KPZn (P6₃/mmc) / r2SCANh / calculated smallest direct gap 1.855 eV